r2SCAN on a learned potential's paths run on face-centered cubic palladium, Pd diffusing interstitially, path: the easiest finished: diffusion barrier = 0.29 eV
r2SCAN+rVV10 with HSE06 band edges run on Si2SeS3 (Cm), N on Se's site, in the growth that favours it most finished: formation energy with the Fermi level at midgap = 2.35 eV
r2SCAN meta-GGA run on BaNd2O4 (Pnma, No. 62), pair of Ba_Nd and Nd_Ba antisite defects, charge: 0 finished: energy required to interchange two atoms on nearby lattice sites = 1.47 eV
r2SCAN+U run on barium manganate(V) (R-3m, No. 166), (01-12) surface, O termination above Ba finished: surface energy σ = 0.7 J m-2